formula & space group & case & theory & remark & result \\
\hline
HfPtAl & P-62m & r2SCAN structure & HSE06 + Boltzmann transport with a constant mean free path & not checked against measurements & three-axis average of the transverse orbital MR at a field-mean free path product of 100 T nm 0.82 %; three-axis average of the transverse orbital MR at a field-mean free path product of 1000 T nm 27 %; orbital contribution to the longitudinal magnetoresistance at Bλ = 100 T nm, averaged over x, y and z 0.43 %; orbital contribution to the longitudinal magnetoresistance at Bλ = 1000 T nm, averaged over x, y and z 10 % \\
4H-SiC & - & Cl(C) defect, at the h site of C, total magnetic moment 0 μ_B for q = +3 and 1 μ_B for q = +2, metastable configuration for q = +3 & DFT (r2SCAN) & such values missed their lab check & spectral width of the emission at T = 0 K (e⁻ capture, initial q = +3) 0.26 eV; emission bandwidth at 0 K for hole capture by a center of charge +2 0.45 eV \\
junction formed by inserting 4 atomic layers of (110)-oriented bcc niobium between two (110) faces of bcc molybdenum & - & bottom-up layer order, up to 3.1% applied strain, close-packed rows parallel & DFT (r2SCAN) & an idealized interface & Bader charge per area on the lower Mo (positive = electron loss) -2.5 e/nm²; Bader charge per area on the Nb (positive = electron loss) 5.0 e/nm²; electrons lost per unit area by the upper Mo (Bader analysis, negative if gained) -2.5 e/nm² \\
lanthanum- and silicon-doped Pca2_1 ZrO2 with the two dopants on 12.5% and 6.25% of the cation sites respectively and 3.12% of the O sites vacant for charge compensation & - & mechanically free, single Zr26La4Si2O62 SQS, monodomain, long axis as 1, polarization as 3, sign of P taken from the fluorite reference & r2SCAN+rVV10 & not checked against measurements; the polar phase is strongly distorted & d31 -6.3 pm/V; d32 0.0 pm/V; d15 -1.2 pm/V; d24 7.3 pm/V \\
Er-doped, O-deficient tetragonal HfO2 (P42/nmc) with Er on 6.25% of cation sites and compensating vacancies on 1.56% of O sites & - & epitaxially strained to the (111) plane of the polar phase at +2% biaxial strain, in its own lowest-energy orientation, single Hf30Er2O63 SQS & r2SCAN+rVV10 & the tetragonal cell is distorted, and is tetragonal only on average & mass density 10.311 g cm⁻³; effective polar phonon frequency 255 cm-1 \\
CoSi & P2_13, cubic & free-standing [111] nanowire (d = 0.42 nm), Co5Si5 per period, 10 atoms in total & PBEsol on rescaled r2SCAN geometries & partly reconstructed from the ideal cut; a lower magnetic state may have been missed & g(EF), electronic density of states per atom at the Fermi level 0.990 states/(eV atom) \\
zinc-blende CdTe & F-43m, cubic & Sn(Te) defect & hybrid DFT (HSE06) & - & nearest-neighbor Sn-Cd distance (charge state -1) 2.69 Å; Sn dopant offset from the lattice site at q = -1 0.10 Å; nearest-neighbor Sn-Cd distance (charge state -2) 2.66 Å; Sn dopant offset from the lattice site at q = -2 0.10 Å \\
Ga dangling bond (backed by three N) with Si in place of the Ga near the interface of Si3N4 on the polar faces of GaN & - & depth 0.6 Å in the GaN, Ga-polar (0001) face against Si3N4, interface 1 & DFT (r2SCAN) & one site in one model; shallow levels aren't counted; the defect moves or rebonds away from this site; a nearby site is lower; its depth differs with its charge & stable charge state at the VBM of GaN 2 e; stable defect charge state at EF = EC of GaN 0.00 e \\
an extra Ru atom in amorphous W2C & - & relaxed from the largest voids, mean over sites & RPBE on r2SCAN geometries & the same calculation in r2SCAN missed its lab check; a learned potential made the glass; the glass settled further at some sites; single hops understate the barrier to diffusion & lowest barrier for a single hop 1.86 eV; solution energy at the saddle point of the lowest-barrier hop, relative to bulk Ru 2.43 eV \\
surface reaction AlH(CH3)2F(a) → AlH(CH3)F(a) + CH3(a) over Al-terminated TiAl(110) (γ phase) & - & - & rev-vdW-DF2 & this method missed its lab check; further bonds break past the saddle & Ea from the adsorbed reactant 0.20 eV \\
α-cristobalite SiO2(101) with 4.9 single silanols per nm² & - & O atom (in a molecule with no bond to the surface; bonded to H and O; accepting an H bond from O, donating an H bond to O) of intact adsorbed H2O2, coverage 0.61 per nm² & PBEsol ΔSCF on r2SCAN+rVV10 geometries & its lab check passed, but had no case like this; less sure, as electrons probably drifted into a level that the hole pulls down & O 1s binding energy (referenced to the vacuum level of the adsorbate-free surface, calibrated to one measured line) 540.35 eV; ΔEB(O 1s) relative to the substrate line 2.41 eV \\
ordered In0.75Al0.25As & P-43m, cubic & C(Al) defect, atomically ordered alloy & DD-RSH-CAM & this method missed its lab check & maximum stable charge state, q_max 1 e; lowest charge state that is stable 0.00 e \\
Mo(CO)6 on a-Si3N4 with 4.3 NH2 and 4.3 NH per nm² & - & undissociated, 0.86 molecules/nm² & ωB97M-V//r2SCAN+rVV10 & not checked against measurements; one small patch, and a learned potential made the glass; the surface is metastable, as it has a lower form; at best metastable, as a reacted form is lower in r2SCAN+rVV10 & E_slab+ads − E_slab − E_ads,free -0.60 eV \\
SiMe4 adsorbed on Ir(111), with a quarter layer of O in fcc hollows (2×2) & - & undissociated, 0.98 molecules/nm² & rev-vdW-DF2 & not checked against measurements & E_slab+ads − E_slab − E_ads,free -0.57 eV \\
cubic In2O3 & - & O(i)-H(i) complex, charge 0, spin 1/2, about C1 symmetry, nucleus: In with 7 O at 2.16 to 2.39 Å and 1 H at 2.43 Å, 2.18 Å from the atom with the most spin & DD-PBE0 on HSE06 geometries & this charge is never the stable one; the isotropic part lacks core polarization & ¹¹⁵In isotropic hyperfine constant -135 MHz; anisotropic ¹¹⁵In hyperfine interaction constant b (A∥ = a + 2b) 3.03 MHz \\
unsupported (001) nanosheet comprising 2 cationic layers of orthorhombic Pca21-ZrO2 & - & bulk polarization along c, 1×2 supercell, transfer of 1 O²⁻ per 53 Å² cell to the positive termination from the negative one, polarity assigned as cleaved & r2SCAN on r2SCAN+rVV10 geometries & not checked against measurements; the film left that phase as it relaxed, and what it became depends on the search & slab energy in excess of the bulk crystal divided by the total area of both surfaces 1.371 J/m^2; energy above the bulk monoclinic (P21/c) polymorph 1191.9 meV per cation; vacuum level on the side the polarization points toward minus that on the opposite side 0.28 eV \\